Simulation summary

Crystal  Case  Method  Si-C distance at the transition state (a bond that the reaction forms) [Å]  Al-H distance at the transition state (a bond that the reaction forms) [Å]  Si-H distance at the transition state (a bond that the reaction breaks) [Å]  Al-C distance at the transition state (a bond that the reaction breaks) [Å]  Lower bound on the transition state's imaginary frequency [cm-1]
Si(100)-2×1 slab with the dangling bond of every dimer atom saturated by one H  reaction Si-H* + AlMe2Cl → Si-Me* + AlHMeCl (ligand's swap with surface hydrogen), simulation box cross-sectional area: 1.18 nm2  r2SCAN+rVV10  2.42  1.67  1.70  2.04  210